Computed values

| Formula | Space group | System | Theory | Remark | Result |
|---|---|---|---|---|---|
| Σ43 (761)[-111] symmetric tilt grain boundary in bcc Mo | - | - | r²SCAN | - | shortest molybdenum-molybdenum distance 2.44 angstrom |
| Gd,Ta-codoped polar orthorhombic Hf0.5Zr0.5O2 (Pca2₁) with 12.5% Gd and 12.5% Ta on the cation sites | - | 0 GPa, Hf12Zr12Gd4Ta4O64 quasirandom supercell, single configuration, single domain, 1-axis on the long axis, 3-axis on the polarization vector as defined from cubic fluorite | GGA-PBEsol | not checked against measurements | piezoelectric tensor element e33 -1.70 C/m²; piezoelectric tensor element e31 -1.88 C/m²; piezoelectric tensor element e32 -1.67 C/m²; piezoelectric tensor element e15 -0.28 C/m²; piezoelectric tensor element e24 0.78 C/m² |
| bare Si(100), with buckled dimers (p(2×2)) | - | one impact of a neutral 25 eV He atom, incident along the normal, on a line that passes 1.79 Å from Si at the top and 0.84 Å from Si 1.4 Å below the top, slab at 0 K, depths below the host's highest atom, negative above it | r²SCAN molecular dynamics | one trajectory, not a mean | projectile kinetic energy Ek at time 0.4 fs 24.93 eV; projectile kinetic energy Ek at time 2.3 fs 24.73 eV; projectile kinetic energy Ek at time 4.1 fs 24.15 eV; projectile kinetic energy Ek at time 6.1 fs 22.91 eV; projectile kinetic energy Ek at time 8.1 fs 21.09 eV; projectile kinetic energy Ek at time 10.1 fs 17.76 eV |
| C segregated to the Σ75 (3 -4 0)/(2 -11 10) asymmetric grain boundary (52.2°) in fcc Ir | - | lowest configuration found in the search, areal density 5.41 solute atoms/nm² | GGA-PBEsol | not checked against measurements; the solute changed the boundary's structure | mean segregation energy per solute atom from the most favorable site in bulk Ir, negative if bound -1.69 eV |
| an adlayer of atomic Cl on Si-terminated MnP-type RhSi(011) (axes b < a < c) | - | 1.58 nm² cell | r²SCAN+rVV10//rev-vdW-DF2 | not checked against measurements | integral formation energy per adsorbate at 0.6 nm⁻², referred to gaseous Cl2 -2.42 eV; integral formation energy per adsorbate at 2.5 nm⁻², referred to gaseous Cl2 -2.40 eV; integral formation energy per adsorbate at 3.8 nm⁻², referred to gaseous Cl2 -2.35 eV; integral formation energy per adsorbate at 5.1 nm⁻², referred to gaseous Cl2 -2.32 eV; integral formation energy per adsorbate at 6.3 nm⁻², referred to gaseous Cl2 -2.18 eV; integral formation energy per adsorbate at 7.6 nm⁻², referred to gaseous Cl2 -2.10 eV |
| gaseous GeH2I2 | - | name: diiodogermane | binary-encounter-Bethe (BEB) theory on Hartree-Fock orbitals with an ωB97M-V threshold | not checked against measurements | Maxwellian-averaged ionization rate coefficient at an electron temperature of 2 eV 6.9e-16 m³/s; Maxwellian-averaged ionization rate coefficient at an electron temperature of 3 eV 5.1e-15 m³/s; Maxwellian-averaged ionization rate coefficient at an electron temperature of 5 eV 2.9e-14 m³/s; Maxwellian-averaged ionization rate coefficient at an electron temperature of 10 eV 1.3e-13 m³/s |
| an isolated pair of neutral Al and Co atoms | - | lowest electronic state found, relative to the separate atoms | scalar-relativistic LDA | not checked against measurements | interaction energy at a separation of 1 Å 49.57 eV; interaction energy at a separation of 1.1 Å 29.12 eV; interaction energy at a separation of 1.2 Å 17.15 eV; interaction energy at a separation of 1.3 Å 9.951 eV; interaction energy at a separation of 1.4 Å 5.472 eV; interaction energy at a separation of 1.5 Å 2.323 eV |
| gas-phase dissociative ionization e⁻ + Hf(OMe)4(AsH3) → Hf(OMe)3(AsH3) + OCH3⁺ (rearranged) + 2 e⁻ | - | - | r²SCAN-D4//ωB97X-D3(BJ) | not checked against measurements | thermochemical threshold at 0 K 12.22 eV |
| amorphous In-Ga-O with In:Ga = 1:1 | - | O atom (bonded to 1 In and 2 Ga; 3.58 Å from the defect) at an O vacancy holding one H (charge +1; as H on metal; the missing O was bonded to 2 In and 1 Ga; nearest metals Ga at 1.7 Å, In at 2.1 Å, In at 2.8 Å, Ga at 3.1 Å and Ga at 3.2 Å) | r²SCAN | not checked against measurements; a learned potential made the glass; without the cell's charged background, about 0.2 eV higher per unit of positive charge; with the core hole its sign may differ | initial-state O 1s core-level shift (CLS) from the mean O binding energy in the defect-free film 0.48 eV; O 1s binding energy shift without final-state effects, relative to the same atom in the absence of the defect -0.01 eV |
| bulk solid FeCl2 | C2/m | etch reaction FeCl2(s) + Hacac(g) → FeCl(acac)(g) + HCl(g) | rev-vdW-DF2//r²SCAN+rVV10 | only r2SCAN+rVV10 has a lab check's verdict; its electronic state is in doubt | net reaction energy per atom removed 1.60 eV |
| gas-phase dissociation SiH3(OPh)⁻ → SiH3 + OPh⁻ | - | - | ωB97M-V//ωB97X-D3(BJ) | not checked against measurements; the ion is at best metastable | E_diss at 0 K 1.00 eV |
| P42/nmc tetragonal Hf0.5Zr0.5O2, Be on 6.25% of cation sites, compensating O vacancies on 3.12% of O sites | - | zero pressure, one Hf15Zr15Be2O62 SQS | r²SCAN+rVV10 | - | ECN of O 3.1; average bond distance of O to its bonded neighbors 2.085 angstrom |
| reaction MoClBr4(g) + e⁻ → MoClBr3⁺(g) + Br(g) + 2e⁻ | - | - | B2GP-PLYP-D3(BJ)//ωB97X-D3(BJ) | not checked against measurements | thermochemical threshold at 0 K 9.73 eV |
| gas-phase electron-impact dissociative ionization e + TiF(OH)3 → TiF(OH)2⁺ + OH + 2e | - | - | B2GP-PLYP-D3(BJ)//ωB97X-D3(BJ) | not checked against measurements | thermochemical threshold at 0 K 12.43 eV |
| polar orthorhombic (Pca21) Hf0.5Zr0.5O2 with Ti on 6.25% of the cation sites | - | (001) film at +2% biaxial strain, one quasi-random Hf15Zr15Ti2O64 cell | r²SCAN+rVV10 | - | ECN of O 3.2; average bond distance of O to its bonded neighbors 2.130 angstrom |
| CH3Cl(ads) → CH3(ads) + Cl(ads) on the Ni(111) surface | - | - | harmonic transition-state theory on RPBE//rev-vdW-DF2 | the reactant is unbound in this method, so this means little | log10 of the forward rate constant in s⁻¹ at 200 °C 7.6; log10 of the forward rate constant in s⁻¹ at 300 °C 8.7; log10 of the forward rate constant in s⁻¹ at 400 °C 9.4 |